| formula | space group | case | theory | energy relative to the P-3m1 order with 20% unlike pairs [meV/atom] |
|---|---|---|---|---|
| ordered WS$_{0.5}$Se$_{1.5}$ | P$\bar{3}$m1 | P$\bar{3}$m1 ordering, 5% unlike pairs | SevenNet-0+D3(BJ) (machine-learned potential) | 0.951 |